Computed values

| formula | space group | case | measured | method | result |
|---|---|---|---|---|---|
| C2Ge3Pb5 | I-4m2, tetragonal | - | - | GGA-PBE | formation energy from the elements 0.9 eV per atom |
| PtSi4Ti3 | Pm, monoclinic | +3% (001) biaxial strain | - | GGA-PBE | volume 15 Å³ per atom |
| SiSn | P6_3mc, hexagonal | - | - | SevenNet-l3i5 (machine-learned potential) | transverse wave speed c_T in a polycrystalline solid 2.475 km s⁻¹; Debye temperature from elastic constants 269.5 K |
| La2CuHfS6 | Fm-3m | - | - | SevenNet-0 (machine-learned potential) | volume 22 Å³ per atom |
| hexagonal Laves phase Fe2Nb | - | - | formation enthalpy = -61.4 kJ/mol, or -0.212 eV/atom (C14) | SevenNet-l3i5 (machine-learned potential) | formation energy from the elements -0.2 eV per atom |
| SnPbSi4Ge6 | C222 | - | - | GGA-PBE | length of lattice vector a 5.812 Å; lattice parameter b 17.66 Å; cell parameter along the c axis 5.813 Å; volumetric mass density 4.867 g cm⁻³; mean distance to the closest neighbouring atom 2.494 Å |
| C5V3W2 | I-4m2, tetragonal | cell parameters taken from W2Si3C5 | - | SCAN | DOS within ~0.2 eV of E_F 0.551 states/eV per atom |
| Mg2O3Zn | P-3m1, trigonal | +1% [0001] uniaxial strain | - | HSE06@PBE | computed band gap 4.6 eV |
| P4Si2Sr3 | C2/c, monoclinic | - | - | r2SCAN meta-GGA | volumetric mass density 3.250 g cm⁻³; mean distance to the closest neighbouring atom 2.521 Å; length of lattice vector a 9.042 Å; lattice parameter b 16.42 Å; cell parameter along the c axis 7.216 Å; conventional-cell β 122.3 degrees |
| Co3RuSi8 | Cmmm, orthorhombic | -1.5% (001) biaxial strain | - | MACE-MPA-0 (machine-learned potential) | E(ε) − E(0) 4.857 meV per atom; average in-plane normal stress (+ tensile, − compressive) -3.995 GPa |
| CrO6W | P4/mmm, tetragonal | -3% equibiaxial strain in (001), other strain components zero | - | PBEsol+U | net magnetization 0.0 μB per atom |
| CdNa2Se2 | Ibam, orthorhombic | cell parameters taken from Na2ZnSe2 | - | PBE0@PBE | computed lowest direct band-gap energy E_dir 3.035 eV |